a (001)-oriented beta-Sr₂GeN₂ surface was studied in r²SCAN+rVV10, where its surface energy equals 0.84 J/m2.